First-principles data

[r2SCAN+D4] LaAsS (space group P21/m, no. 11): quadrupole resonance frequency of ⁷⁵As = 115.6 MHz